Computed values

Al$_5$InSb$_6$ (P3m1), lead dopant on an indium site (Pb$_\text{In}$), 1 of 4 replaced / HSE06 (remark: doubtful: it includes the strain energy of another functional's geometry) / energy of substitution: 1.34 eV
Sn$_4$NiCo (R-3m), (11-20) surface, d$_{slab}$ = 4.3 Å / HSE06 / vacuum work function: 4.39 eV